Relaxed structures from a DFT study of Sb on Si's site near the interface of SiO2 on Si0.75Ge0.25(001) strained to Si

They can include metastable forms and reference structures, such as a clean host or a free molecule. Learned potentials proposed many of the starting structures, and made any amorphous part.

A periodic cell (Ge20H6O69SbSi112, charge -1), relaxed in r2SCAN:
208
Lattice="10.8886 0 0 0 10.8886 0 0.5327 0.1803 30.2467" pbc="T T T"
O 2.843 8.211 0.129
O 8.352 2.712 0.226
Si 4.464 4.094 0.614
Si 1.692 7.104 0.567
Si 3.975 9.327 0.598
Si 1.309 1.316 0.715
Si 7.29 1.552 0.74
Si 7.475 7.39 0.746
Si 9.174 9.106 0.74
Si 9.457 3.794 0.815
Si 2.856 5.418 1.809
Si 2.86 0.056 1.941
Si 0.128 8.203 1.947
Si 5.604 8.22 1.93
Si 5.72 2.757 2.043
Si 8.337 5.536 1.953
Si 8.327 10.856 2.089
Si 0.067 2.644 2.17
Si 4.221 6.793 3.241
Si 4.23 1.419 3.314
Si 1.523 4.106 3.301
Si 1.491 9.576 3.318
Si 7.014 4.166 3.385
Si 9.714 6.824 3.361
Si 6.867 9.575 3.396
Si 9.632 1.307 3.509
Si 2.882 8.195 4.636
Si 2.885 2.785 4.693
Ge 0.153 5.439 4.75
Ge 5.544 5.466 4.731
Si 8.308 8.21 4.698
Ge 5.518 0.043 4.78
Si 8.323 2.782 4.774
Ge 0.143 10.847 4.823
Ge 1.521 1.433 6.142
Si 4.186 4.109 6.144
Ge 1.537 6.874 6.119
Ge 6.947 6.871 6.136
Si 4.155 9.53 6.131
Ge 6.927 1.444 6.166
Si 9.664 4.097 6.173
Si 9.613 9.514 6.174
Si 5.536 2.788 7.541
Si 2.863 5.483 7.529
Si 8.299 5.467 7.522
Si 5.541 8.226 7.521
Si 11 8.194 7.522
Si 2.84 10.908 7.523
Si 8.288 10.922 7.533
Si 11.011 2.767 7.554
Si 4.167 1.42 8.873
Si 9.619 1.416 8.906
Si 1.498 4.126 8.894
Si 6.923 4.123 8.892
Si 9.641 6.845 8.88
Si 4.193 6.868 8.902
Si 1.464 9.559 8.882
Si 6.906 9.579 8.889
Si 8.283 8.217 10.226
Si 2.858 2.789 10.268
Si 8.27 2.79 10.284
Ge 5.546 5.475 10.294
Ge 10.987 5.467 10.28
Si 2.835 8.239 10.266
Ge 5.508 10.948 10.27
Ge 10.968 10.905 10.284
Ge 1.479 1.438 11.666
Ge 6.857 1.467 11.707
Si 4.174 4.122 11.71
Si 9.605 4.133 11.689
Ge 1.49 6.869 11.693
Ge 6.96 6.87 11.685
Si 9.571 9.542 11.662
Si 4.146 9.598 11.682
Si 10.966 2.788 13.028
Si 10.912 8.186 13.036
Si 5.539 8.251 12.996
Si 8.194 10.896 13.012
Si 2.849 5.477 13.095
Si 8.312 5.503 13.115
Si 2.814 10.962 13.089
Si 5.511 2.844 13.168
Si 9.521 1.427 14.283
Si 1.378 9.558 14.334
Si 1.405 4.145 14.412
Si 4.248 6.91 14.386
Si 6.867 9.542 14.423
Si 4.117 1.464 14.51
Si 6.958 4.191 14.525
Si 9.663 6.841 14.527
Si 2.764 8.214 15.646
Si 10.827 10.908 15.586
Si 8.339 2.788 15.823
Si 2.893 3.022 15.834
Si 8.3 8.266 15.826
Ge 5.502 10.929 15.814
Ge 5.742 5.749 15.906
Ge 10.918 5.364 15.953
O 0.89 1.092 16.368
Si 4.063 4.603 17.016
Si 1.732 6.648 17.034
Si 7.134 1.209 17.078
Si 3.97 9.592 17.056
Si 9.373 9.905 17.092
O 2.231 2.786 17.37
O 2.954 5.678 17.546
Ge 7.042 7.142 17.523
Si 0.731 2.18 17.573
Si 9.764 3.686 17.556
O 8.232 10.988 17.583
H 3.075 10.503 17.827
O 4.58 3.792 18.33
O 6.41 1.847 18.404
O 1.228 7.422 18.374
O 10.084 9.383 18.461
H 9.094 2.801 18.584
O 9.461 5.085 18.563
Si 5.403 8.562 18.56
O 0.571 1.287 18.935
O 7.015 4.331 19.02
Si 5.878 3.217 19.062
Si 8.027 5.562 19.169
Sb 10.555 7.757 19.445
O 5.907 9.879 19.435
O 4.802 7.529 19.695
Si 10.976 1.475 20.454
O 5.509 2.98 20.602
O 9.378 1.262 20.695
O 8.072 5.925 20.8
O 0.791 8.655 20.774
O 0.506 2.961 20.914
Si 5.741 10.35 20.976
O 4.627 0.609 21.244
Si 4.799 7.582 21.308
O 0.832 0.369 21.396
O 7.161 10.899 21.483
Si 4.566 2.186 21.623
O 3.057 2.732 21.566
O 1.779 5.118 21.558
Si 8.698 0.293 21.798
O 3.291 7.333 21.805
O 5.303 9.035 21.822
Si 11.214 9.778 21.818
Si 1.669 3.514 21.875
O 5.76 6.442 21.923
O 9.569 9.808 21.851
Si 7.241 5.871 22.212
Si 2.483 6.174 22.557
O 7.114 4.354 22.791
O 5.213 2.461 23.088
O 8.778 0.993 23.251
O 0.884 9.421 23.297
O 1.169 3.251 23.39
O 3.545 5.271 23.379
O 7.884 6.787 23.404
O 1.453 6.837 23.6
Si 6.27 3.436 23.832
H 1.772 3.433 24.117
Si 0.724 8.123 24.243
O 10.069 7.736 24.403
Si 8.159 1.18 24.716
O 7.243 2.513 24.736
Si 8.642 7.139 24.795
O 5.463 4.401 24.862
Si 4.017 5.111 24.898
O 7.272 10.755 25.115
O 2.86 4.18 25.566
O 4.105 6.559 25.597
O 9.406 1.397 25.727
O 8.795 5.768 25.664
O 7.934 8.269 25.741
O 1.32 8.469 25.694
O 5.463 8.832 25.957
H 2.818 10.498 26.025
Si 6.94 9.505 26.098
O 0.843 2.671 26.38
Si 4.602 7.653 26.679
Si 2.174 9.378 26.721
Si 10.23 2.219 26.84
Si 2.121 3.54 26.853
O 9.424 3.592 27.165
Si 9.042 5.173 27.15
O 3.317 8.385 27.342
O 3.198 2.578 27.571
O 5.364 4.135 27.632
O 7.015 10.133 27.61
O 1.706 4.746 27.837
O 10.265 6.016 27.833
O 5.482 6.827 27.771
O 5.467 1.424 27.934
O 1.19 9.979 27.857
O 7.683 5.357 28.004
O 10.408 1.192 28.087
Si 4.656 2.792 28.231
Si 6.104 5.427 28.309
Si 6.24 0.196 28.678
Si 0.629 5.532 28.751
Si 11.065 10.786 28.823
O 9.946 9.76 29.405
O 1.416 6.749 29.472
O 5.169 10.176 29.493
H 7.726 7.341 29.555
O 7.293 0.906 29.674
O 4.495 3.091 29.817
O 10.916 4.491 29.821
O 5.854 5.33 29.915
H 2.362 2.429 29.955
O 0.95 0.385 30.148

A periodic cell (Ge20H6O69SbSi112, charge -1), relaxed in r2SCAN:
208
Lattice="10.8886 0 0 0 10.8886 0 0.5327 0.1803 30.2467" pbc="T T T"
O 2.805 8.212 0.135
O 8.321 2.72 0.244
Si 1.649 7.113 0.578
Si 3.93 9.334 0.608
Si 1.272 1.319 0.722
Si 4.415 4.104 0.66
Si 7.449 7.395 0.748
Si 9.146 9.111 0.739
Si 7.253 1.571 0.766
Si 9.432 3.797 0.83
Si 2.809 5.426 1.83
Si 5.574 8.223 1.925
Si 2.823 0.06 1.952
Si 8.312 5.543 1.957
Si 0.095 8.213 1.96
Si 5.69 2.769 2.071
Si 8.299 10.86 2.09
Si 0.04 2.644 2.183
Si 4.197 6.795 3.241
Si 4.205 1.415 3.323
Si 1.495 4.102 3.316
Si 1.466 9.575 3.328
Si 6.998 4.172 3.396
Si 9.691 6.823 3.367
Si 6.845 9.57 3.395
Si 9.609 1.3 3.513
Si 2.864 8.194 4.635
Si 2.867 2.782 4.701
Ge 5.525 5.471 4.731
Si 8.287 8.208 4.699
Ge 5.501 0.039 4.781
Si 8.307 2.778 4.773
Ge 0.132 5.437 4.756
Ge 0.121 10.843 4.83
Ge 1.509 1.422 6.142
Si 4.179 4.105 6.143
Ge 1.527 6.867 6.115
Ge 6.932 6.865 6.135
Si 4.142 9.521 6.128
Ge 6.917 1.438 6.161
Si 9.653 4.084 6.172
Si 9.599 9.504 6.176
Si 5.535 2.784 7.536
Si 11.002 2.752 7.549
Si 2.856 5.478 7.523
Si 8.291 5.455 7.51
Si 5.53 8.22 7.516
Si 10.995 8.183 7.516
Si 2.833 10.898 7.519
Si 8.278 10.916 7.529
Si 4.171 1.408 8.857
Si 9.618 1.399 8.904
Si 1.497 4.107 8.875
Si 6.933 4.111 8.888
Si 9.641 6.822 8.862
Si 4.187 6.859 8.897
Si 1.462 9.545 8.877
Si 6.898 9.57 8.876
Si 2.862 2.773 10.242
Si 8.284 8.201 10.19
Si 8.281 2.777 10.284
Ge 10.987 5.437 10.259
Ge 5.556 5.471 10.275
Si 2.835 8.231 10.266
Ge 5.509 10.942 10.261
Ge 10.97 10.886 10.28
Ge 1.499 1.418 11.644
Si 9.569 9.503 11.636
Ge 6.878 1.443 11.699
Si 4.193 4.098 11.669
Si 9.632 4.104 11.694
Ge 1.485 6.836 11.666
Ge 6.967 6.875 11.66
Si 4.148 9.598 11.677
Si 11.002 2.744 13.031
Si 2.884 5.464 13.042
Si 10.9 8.137 13.007
Si 5.572 8.279 12.977
Si 8.207 10.852 12.991
Si 5.511 2.818 13.137
Si 8.32 5.497 13.073
Si 2.808 10.947 13.093
Si 9.596 1.307 14.26
Si 4.272 6.913 14.315
Si 1.347 9.517 14.292
Si 1.512 4.094 14.377
Si 6.898 9.534 14.449
Si 4.138 1.446 14.511
Si 6.953 4.196 14.453
Si 9.599 6.858 14.522
Si 8.33 2.71 15.644
Si 2.81 8.24 15.567
Si 10.835 10.775 15.672
Ge 11.054 5.446 15.8
Ge 5.758 5.78 15.817
Ge 5.526 10.939 15.84
Si 2.99 3.007 15.892
Si 8.326 8.319 15.898
O 1.066 0.92 16.312
Si 10.039 3.622 16.957
Si 4.167 4.642 17.019
Si 1.823 6.695 16.972
Si 3.912 9.642 17.048
Si 7.19 1.248 17.064
Si 9.42 9.863 17.343
O 2.297 2.698 17.405
Si 0.805 2.041 17.452
O 2.996 5.678 17.518
Ge 6.905 7.223 17.474
O 8.266 0.16 17.566
H 2.967 10.562 17.735
H 9.552 3.94 18.311
O 1.188 7.442 18.261
O 6.602 2.056 18.354
O 4.854 4.046 18.371
Si 5.272 8.561 18.566
O 9.925 9.315 18.702
O 0.4 1.328 18.837
O 9.461 6.285 18.96
Si 6.161 3.426 19.077
O 7.391 4.472 19.12
Si 7.924 6.008 19.319
O 5.845 9.833 19.453
Sb 0.382 6.394 19.7
O 4.674 7.502 19.693
Si 10.921 1.11 20.387
O 5.743 3.086 20.589
O 9.318 1.039 20.694
O 7.793 6.293 20.944
O 0.704 10.626 20.937
O 11.151 7.857 20.958
Si 5.597 10.329 20.974
O 4.642 0.734 21.104
O 0.613 2.431 21.139
O 3.209 2.893 21.33
Si 4.521 7.579 21.304
Si 4.69 2.297 21.508
Si 10.94 9.297 21.616
O 7.022 10.738 21.595
O 3.026 7.052 21.663
O 4.842 9.11 21.757
Si 8.594 10.987 21.807
O 9.355 9.568 21.872
Si 1.757 3.155 21.998
O 1.522 4.787 21.989
O 5.533 6.618 22.11
Si 7.034 6.092 22.36
Si 2.377 5.978 22.689
O 7.013 4.538 22.849
O 5.236 2.517 23.022
O 0.764 9.199 23.093
O 8.756 0.848 23.237
O 3.592 5.213 23.423
O 1.654 2.555 23.492
O 7.683 6.957 23.578
Si 6.264 3.479 23.824
O 1.497 6.739 23.795
H 2.112 3.02 24.199
Si 0.68 8.069 24.227
O 10.05 7.612 24.466
O 7.299 2.537 24.626
Si 8.148 1.162 24.681
Si 8.58 7.186 24.906
O 5.442 4.312 24.952
Si 4.023 5.071 24.958
O 7.211 10.798 25.16
O 2.833 4.168 25.604
O 4.129 6.528 25.631
O 1.27 8.63 25.614
O 9.389 1.407 25.697
O 8.658 5.784 25.738
O 7.997 8.363 25.876
O 5.473 8.82 25.978
H 2.841 10.573 26.07
Si 6.922 9.548 26.153
O 0.782 2.704 26.412
Si 4.582 7.66 26.693
Si 2.152 9.438 26.693
Si 10.172 2.223 26.842
Si 2.063 3.562 26.887
O 9.344 3.583 27.179
Si 8.956 5.163 27.201
O 3.266 8.393 27.29
O 3.118 2.598 27.637
O 5.263 4.181 27.685
O 6.961 10.181 27.657
O 1.656 4.795 27.839
O 5.44 6.864 27.829
O 10.187 6.009 27.871
O 1.17 10.003 27.854
O 5.407 1.467 27.96
O 10.346 1.186 28.083
O 7.614 5.329 28.084
Si 4.584 2.821 28.276
Si 6.036 5.452 28.366
Si 6.174 0.239 28.71
Si 0.573 5.547 28.769
Si 11.031 10.793 28.816
O 9.926 9.754 29.404
O 1.351 6.768 29.494
O 5.099 10.211 29.51
H 7.705 7.341 29.557
O 7.226 0.939 29.71
O 10.896 4.482 29.836
O 4.452 3.098 29.868
H 2.328 2.441 29.975
O 5.788 5.359 29.971
O 0.906 0.403 30.145

A periodic cell (Ge20H6O69SbSi112, charge +1), relaxed in r2SCAN:
208
Lattice="10.8886 0 0 0 10.8886 0 0.5327 0.1803 30.2467" pbc="T T T"
O 2.83 8.201 0.15
O 8.346 2.711 0.25
Si 4.414 4.122 0.627
Si 1.671 7.107 0.589
Si 3.953 9.323 0.619
Si 1.286 1.292 0.708
Si 9.152 9.1 0.744
Si 7.266 1.567 0.755
Si 9.455 3.784 0.84
Si 7.464 7.377 0.755
Si 2.828 5.423 1.841
Si 5.596 8.208 1.936
Si 2.84 0.046 1.953
Si 5.696 2.774 2.04
Si 8.333 5.528 1.965
Si 0.11 8.206 1.96
Si 8.308 10.852 2.089
Si 0.068 2.624 2.181
Si 4.229 1.408 3.31
Si 1.521 4.083 3.317
Si 4.222 6.78 3.25
Si 1.491 9.558 3.328
Si 7.014 4.151 3.388
Si 9.716 6.809 3.369
Si 6.869 9.554 3.401
Si 9.634 1.28 3.509
Si 2.891 8.179 4.64
Si 2.897 2.765 4.7
Ge 5.553 5.449 4.732
Si 8.316 8.191 4.702
Ge 5.523 0.028 4.775
Si 8.331 2.759 4.768
Ge 0.157 5.419 4.755
Ge 0.15 10.824 4.827
Ge 1.541 1.399 6.14
Si 4.213 4.082 6.144
Ge 1.558 6.842 6.116
Ge 6.965 6.839 6.134
Si 4.174 9.504 6.128
Ge 6.949 1.413 6.16
Si 9.681 4.062 6.169
Si 9.638 9.48 6.174
Si 0.15 2.731 7.546
Si 5.57 2.761 7.536
Si 8.322 5.43 7.514
Si 2.892 5.454 7.522
Si 0.139 8.156 7.519
Si 5.565 8.197 7.513
Si 2.866 10.876 7.521
Si 8.324 10.893 7.52
Si 4.21 1.383 8.857
Si 9.658 1.377 8.902
Si 1.54 4.079 8.876
Si 6.967 4.082 8.893
Si 4.225 6.833 8.896
Si 9.678 6.789 8.869
Si 1.497 9.518 8.877
Si 6.959 9.534 8.861
Si 8.322 8.161 10.202
Ge 5.582 10.914 10.226
Si 2.906 2.75 10.251
Si 8.322 2.748 10.287
Ge 5.587 5.438 10.281
Ge 11.03 5.404 10.261
Si 2.869 8.2 10.262
Ge 11.011 10.866 10.281
Si 9.614 9.475 11.632
Si 4.23 9.571 11.621
Ge 1.546 1.39 11.652
Ge 6.915 1.411 11.699
Si 4.235 4.069 11.689
Si 9.682 4.064 11.696
Ge 1.53 6.793 11.671
Ge 7.008 6.824 11.678
Si 10.964 8.132 13.004
Si 5.57 8.213 12.968
Si 8.245 10.811 12.99
Si 2.955 10.944 13.033
Si 11.049 2.716 13.053
Si 2.917 5.422 13.069
Si 8.363 5.433 13.092
Si 5.566 2.788 13.153
Si 1.573 9.454 14.185
Si 9.609 1.279 14.271
Si 1.549 4.063 14.423
Si 4.298 6.863 14.356
Si 6.846 9.539 14.413
Si 4.189 1.447 14.542
Si 7.015 4.12 14.504
Si 9.683 6.8 14.499
Si 0.275 10.854 15.424
Si 2.838 8.158 15.649
Si 8.387 2.635 15.746
Ge 5.766 5.686 15.843
Si 8.121 8.071 15.775
Ge 11.082 5.406 15.854
Ge 5.532 10.908 15.887
Si 3.013 2.975 15.954
O 1.166 1.072 16.196
O 10.633 9.959 16.736
Si 10.074 3.613 17.039
Si 9.091 9.675 17.027
Si 7.193 1.181 17.15
Si 4.177 4.603 17.093
Si 1.817 6.621 17.091
Si 3.936 9.594 17.093
Si 0.847 2.042 17.476
O 2.347 2.68 17.499
O 3.027 5.654 17.625
Ge 6.868 7.099 17.575
O 8.278 10.892 17.674
H 2.987 10.52 17.773
O 4.945 3.993 18.39
H 9.612 3.95 18.393
O 1.175 7.344 18.411
O 6.665 1.966 18.467
Si 5.291 8.556 18.646
O 0.384 1.171 18.765
Sb 10.379 7.931 19.1
Si 6.211 3.363 19.154
O 7.479 4.376 19.185
O 9.573 6.17 19.276
Si 7.962 5.903 19.445
O 5.896 9.859 19.46
O 4.721 7.534 19.794
Si 10.94 1.29 20.353
O 9.34 1.199 20.673
O 5.755 3.085 20.654
O 0.63 2.704 20.83
O 11.143 8.22 20.842
O 7.684 6.286 21.002
Si 5.635 10.414 20.975
O 4.608 0.764 21.07
O 0.733 10.879 21.065
O 3.19 2.943 21.323
Si 4.551 7.674 21.411
Si 4.646 2.317 21.539
O 7.056 10.92 21.518
O 1.582 5.036 21.595
Si 8.593 0.328 21.839
Si 1.713 3.418 21.795
O 3.017 7.338 21.766
O 4.991 9.184 21.815
Si 10.987 9.557 21.768
O 9.387 9.803 21.925
O 5.471 6.631 22.217
Si 6.963 6.073 22.453
Si 2.293 6.126 22.559
O 6.953 4.511 22.89
O 5.17 2.498 23.059
O 8.684 1.09 23.247
O 0.811 9.29 23.179
O 1.342 2.927 23.284
O 3.417 5.274 23.353
O 7.642 6.945 23.629
O 1.288 6.74 23.653
Si 6.161 3.488 23.882
H 1.802 3.289 24.048
Si 0.622 8.082 24.25
O 9.952 7.782 24.416
Si 8.074 1.233 24.738
O 7.153 2.565 24.757
O 5.295 4.393 24.903
Si 3.873 5.147 24.89
Si 8.554 7.217 24.942
O 7.214 10.784 25.109
O 2.706 4.225 25.539
O 4.007 6.605 25.56
O 9.322 1.446 25.739
O 8.748 5.816 25.742
O 1.257 8.509 25.652
O 7.94 8.354 25.924
O 5.431 8.847 25.936
H 2.741 10.54 25.981
Si 6.88 9.564 26.14
O 0.752 2.691 26.397
Si 4.536 7.685 26.651
Si 2.111 9.42 26.688
Si 10.147 2.242 26.875
Si 2.025 3.574 26.852
O 9.349 3.616 27.22
Si 8.974 5.197 27.225
O 3.258 8.435 27.308
O 3.122 2.629 27.561
O 5.289 4.171 27.648
O 6.931 10.214 27.627
O 5.402 6.851 27.748
O 1.632 4.789 27.829
O 1.123 10.007 27.825
O 10.185 6.039 27.927
O 5.376 1.467 27.972
O 7.603 5.383 28.05
O 10.328 1.197 28.107
Si 4.569 2.838 28.246
Si 6.02 5.465 28.322
Si 6.164 0.253 28.711
Si 0.584 5.55 28.789
Si 11.009 10.791 28.82
O 9.91 9.748 29.41
O 1.387 6.758 29.503
O 5.123 10.204 29.527
H 7.717 7.324 29.566
O 7.237 0.949 29.693
O 4.413 3.137 29.834
H 2.339 2.397 29.945
O 10.927 4.479 29.86
O 5.766 5.385 29.93
O 0.909 0.373 30.147

A periodic cell (Ge20H6O69SbSi112, net moment 1 μB), relaxed in r2SCAN:
208
Lattice="10.8886 0 0 0 10.8886 0 0.5327 0.1803 30.2467" pbc="T T T"
O 2.818 8.207 0.143
O 8.338 2.714 0.242
Si 4.402 4.121 0.627
Si 1.659 7.112 0.582
Si 3.942 9.328 0.614
Si 1.272 1.305 0.713
Si 7.449 7.384 0.747
Si 9.14 9.104 0.734
Si 7.259 1.571 0.752
Si 9.443 3.793 0.832
Si 2.814 5.426 1.833
Si 2.827 0.051 1.947
Si 5.581 8.213 1.931
Si 5.685 2.774 2.037
Si 8.316 5.533 1.956
Si 0.095 8.208 1.952
Si 8.297 10.855 2.082
Si 0.055 2.64 2.18
Si 4.206 6.785 3.244
Si 4.214 1.411 3.306
Si 1.506 4.094 3.317
Si 1.473 9.563 3.321
Si 6.999 4.156 3.382
Si 9.699 6.813 3.361
Si 6.852 9.561 3.393
Si 9.62 1.287 3.502
Si 2.871 8.181 4.634
Si 2.878 2.768 4.694
Ge 5.534 5.453 4.726
Si 8.294 8.194 4.692
Ge 5.505 0.031 4.771
Si 8.313 2.763 4.762
Ge 0.137 5.426 4.753
Ge 0.131 10.827 4.821
Ge 1.521 1.403 6.133
Si 4.192 4.085 6.137
Ge 1.536 6.849 6.114
Ge 6.944 6.844 6.127
Si 4.153 9.507 6.122
Ge 6.928 1.419 6.155
Si 9.66 4.066 6.165
Si 9.612 9.483 6.165
Si 11.015 2.732 7.54
Si 5.545 2.764 7.532
Si 8.298 5.434 7.507
Si 2.869 5.454 7.515
Si 5.542 8.198 7.507
Si 10.997 8.16 7.512
Si 2.842 10.878 7.515
Si 8.297 10.894 7.515
Si 4.184 1.385 8.853
Si 9.632 1.376 8.895
Si 1.516 4.079 8.87
Si 6.942 4.088 8.886
Si 4.2 6.834 8.888
Si 9.652 6.791 8.866
Si 1.464 9.523 8.865
Si 6.929 9.538 8.858
Si 2.877 2.748 10.248
Si 2.831 8.198 10.241
Si 8.295 8.167 10.198
Ge 5.546 10.913 10.228
Si 8.295 2.749 10.275
Ge 5.563 5.443 10.276
Ge 11.002 5.401 10.255
Ge 10.983 10.867 10.278
Si 9.589 9.476 11.633
Si 4.173 9.566 11.607
Ge 1.513 1.393 11.653
Ge 6.891 1.413 11.687
Si 4.208 4.071 11.682
Si 9.655 4.059 11.689
Ge 1.502 6.794 11.661
Ge 6.976 6.837 11.672
Si 5.52 8.225 12.948
Si 10.937 8.121 13.001
Si 8.214 10.817 12.983
Si 2.899 10.928 13.037
Si 11.013 2.71 13.06
Si 5.54 2.786 13.14
Si 2.886 5.424 13.061
Si 8.346 5.446 13.07
Si 1.512 9.45 14.213
Si 9.584 1.265 14.284
Si 4.265 6.865 14.346
Si 1.519 4.07 14.422
Si 6.809 9.531 14.378
Si 4.157 1.433 14.519
Si 6.995 4.136 14.465
Si 9.641 6.809 14.497
Si 11.076 10.805 15.494
Si 8.363 2.666 15.712
Si 2.808 8.155 15.654
Si 8.131 8.156 15.729
Ge 5.766 5.702 15.806
Si 2.998 2.965 15.931
Ge 11.058 5.418 15.865
Ge 5.517 10.919 15.865
O 1.126 1.034 16.206
O 10.559 9.945 16.802
Si 10.061 3.599 17.035
Si 4.202 4.584 17.042
Si 7.175 1.224 17.114
Si 1.823 6.601 17.114
Si 3.934 9.591 17.078
Si 9.025 9.606 17.243
Si 0.84 2.015 17.48
O 2.334 2.666 17.471
Ge 6.904 7.124 17.505
O 3.047 5.62 17.567
O 8.258 10.987 17.629
H 2.988 10.504 17.78
O 6.664 2.017 18.44
O 4.955 4.023 18.37
H 9.596 3.951 18.386
O 1.276 7.231 18.508
Si 5.318 8.544 18.603
O 0.452 1.158 18.805
Si 6.235 3.416 19.127
O 7.495 4.437 19.167
Sb 10.546 7.988 19.245
O 9.6 6.256 19.253
Si 8 5.971 19.399
O 5.9 9.856 19.429
O 4.755 7.523 19.767
Si 10.996 1.223 20.387
O 5.785 3.137 20.636
O 9.392 1.12 20.681
O 0.66 2.635 20.912
Si 5.668 10.399 20.945
O 7.707 6.328 20.973
O 4.688 0.786 21.062
O 11.234 8.102 21.095
O 0.783 10.806 21.105
O 3.229 2.941 21.325
Si 4.572 7.668 21.376
Si 4.701 2.341 21.52
O 7.11 10.828 21.507
O 1.584 5.003 21.645
O 3.045 7.306 21.738
Si 1.753 3.384 21.831
O 4.98 9.189 21.782
Si 8.633 0.273 21.851
Si 11.055 9.51 21.887
O 9.451 9.774 22.03
O 5.499 6.65 22.21
Si 7 6.105 22.419
Si 2.318 6.12 22.56
O 6.998 4.547 22.886
O 5.224 2.526 23.044
O 8.672 1.098 23.23
O 1.438 2.889 23.334
O 0.853 9.338 23.337
O 3.456 5.275 23.351
O 7.674 6.976 23.608
O 1.369 6.755 23.693
Si 6.205 3.521 23.87
H 1.901 3.29 24.078
Si 0.666 8.061 24.322
O 10.003 7.715 24.454
Si 8.087 1.25 24.723
O 7.191 2.598 24.758
O 5.334 4.412 24.903
Si 3.908 5.158 24.886
Si 8.567 7.217 24.934
O 7.215 10.812 25.116
O 2.743 4.237 25.548
O 4.027 6.613 25.57
O 9.346 1.444 25.718
O 8.694 5.813 25.75
O 1.258 8.43 25.764
O 7.974 8.382 25.903
O 5.458 8.847 25.928
H 2.724 10.499 25.971
Si 6.902 9.577 26.131
O 0.769 2.703 26.387
Si 4.572 7.687 26.655
Si 2.131 9.393 26.73
Si 2.042 3.582 26.847
Si 10.166 2.24 26.856
O 9.36 3.609 27.204
Si 8.971 5.187 27.218
O 3.313 8.443 27.341
O 3.129 2.626 27.558
O 6.94 10.212 27.628
O 5.298 4.168 27.65
O 5.448 6.848 27.74
O 1.644 4.788 27.833
O 10.193 6.034 27.896
O 1.173 10.01 27.88
O 5.38 1.464 27.966
O 10.35 1.191 28.084
O 7.622 5.35 28.085
Si 4.574 2.835 28.244
Si 6.036 5.456 28.329
Si 6.167 0.25 28.707
Si 0.583 5.553 28.776
Si 11.015 10.794 28.828
O 9.906 9.749 29.397
O 1.378 6.767 29.49
O 5.121 10.205 29.522
H 7.698 7.335 29.558
O 7.236 0.951 29.687
O 4.41 3.133 29.83
O 10.912 4.491 29.848
H 2.323 2.392 29.932
O 5.756 5.385 29.931
O 0.868 0.392 30.175
